DFT results

At the GGA-PBE level, anti-NiAs-type NbN shows a density of states within about 0.2 eV of the Fermi energy of 0.199 states/eV per atom and a mean Fermi velocity ⟨v_F⟩ of 4.698 10⁵ m/s. At the rVV10 level, a sheet of HfZrSe2Te2 (P2/m, No. 10) (1-layer-thick film) shows a density of states within about 0.2 eV of the Fermi energy of 0.149 states/eV per atom.